Calculated properties

a self-supporting (011)-cut sheet of orthorhombic HfO2 (polar space group Pmn2_1, No. 31) made up of 5 layers of cations (indexed on a 3.4 × 5.1 × 3.8 Å cell, with 2 × (O replaced by 2 F) on each face per 43 Å² cell, faces named by its polarization as cut) was studied in r²SCAN+rVV10 (remark: not checked against measurements), where its bulk energy difference ΔE, parent phase minus monoclinic (P21/c) phase equals 109.9 meV per cation.